Computed values

Calculations on a freestanding sheet of TaS2 (double layer, interlayer rotation 180°, S at the Ta top site) with PBE+D3(BJ) yield a density of states within about 0.2 eV of the Fermi energy of 0.744 states/eV per atom and a binding energy per unit area between the two layers of 0.506 J m-2.